First-principles data

Within LAK, α-molybdenum diboride (space group P6/mmm) is found to have a mean density of states in a window of roughly ±0.4 eV centred on EF of 0.494 states/eV per atom.
Within DFT (PBE), a neutral carbon vacancy (site 2 of 4) in MgHfOs2C4 (space group P4mm) (32-atom cell) is found to have a mean density of states in a window of roughly ±0.4 eV centred on EF of 0.407 states/eV per atom.
A bismuth substitutional on sulfur (next to 3 Mo) in NbMoS4 (space group P-6m2) (25% Bi) was studied in LAK, where its mean density of states in a window of roughly ±0.4 eV centred on EF equals 0.606 states/eV per atom.
Within TPSS, P substituting for C (next to 3 Nb and 3 Ta) in TaNbC2 (space group P-6m2) (under +1.5% of biaxial strain in the (0001) plane, 25% P) is found to have a mean density of states in a window of roughly ±0.4 eV centred on EF of 0.642 states/eV per atom.
Within r2SCAN meta-GGA, CoPt2NiSi2 (space group R3m) is found to have a mean density of states in a window of roughly ±0.4 eV centred on EF of 0.417 states/eV per atom.
Within DFT-LDA, a neutral Si-on-Ge antisite (site 1 of 2) in Si2CGe (space group R3m) (32-atom cell) is found to have a mean density of states in a window of roughly ±0.4 eV centred on EF of 0.200 states/eV per atom.
WMoAgAl5 (space group P4/mmm) was studied in DFT (PBE) (remark: doubtful: the average over energy may be far from the value at the Fermi level itself, and can even change the other way), where its mean density of states in a window of roughly ±0.4 eV centred on EF equals 0.228 states/eV per atom.
Within DFT (PBEsol), Pb substituting for Al in NbWAlC (space group P63mc) (1 in 8) is found to have a mean density of states in a window of roughly ±0.4 eV centred on EF of 0.491 states/eV per atom.
Within DFT (PBEsol), a neutral Si vacancy (site 2 of 2) in Pd6Si2Ge (space group P3) (27-atom cell) is found to have a mean density of states in a window of roughly ±0.4 eV centred on EF of 0.351 states/eV per atom.
Within r2SCAN meta-GGA, Ti2ZnSi (space group Pmmm) is found to have a mean density of states in a window of roughly ±0.4 eV centred on EF of 0.686 states/eV per atom.
An iron substitutional on nickel (site 1 of 3) in Pt2Ni5 (space group R-3m) (5% Fe) was studied in DFT (PBE), where its mean density of states in a window of roughly ±0.4 eV centred on EF equals 1.318 states/eV per atom, its spin polarization around the Fermi energy equals -65.44 %, its total magnetic moment per cell equals 17.95 μ_B and its largest single-site spin moment (m_max) equals 3.055 μ_B.
Within DFT (PBE), Hf2Mn (space group Fd-3m) is found to have a mean density of states in a window of roughly ±0.4 eV centred on EF of 0.883 states/eV per atom.